the aqueous cleavage of the Si-H bond of Si(SiH3)F2-H (a cluster model of silicon) by HF2⁻, 3 further explicit waters, etchant at 1 mol/L, associative path
functional: ωB97M-V/SMD//B3LYP-D4
remark: this method missed its lab check
G_rel of the product complex (25 °C, reference: infinitely separated reactants): -119.1 kJ/mol

a-In–Ga–Zn–O with cation ratio In:Ga:Zn = 2:1:3, In atom (bonded to 5 O; 3.25 Å from the defect) at an O vacancy holding one H (charge +1; as H on metal; the missing O was bonded to 1 In, 2 Ga and 1 Zn; nearest metals Ga at 1.8 Å, Zn at 2.0 Å, Ga at 2.3 Å, In at 2.6 Å and In at 3.3 Å)
functional: LAK on r2SCAN geometries
remark: such values missed their lab check, which had only other elements; a learned potential made the glass
¹¹⁵In quadrupolar coupling constant C_Q: -194 MHz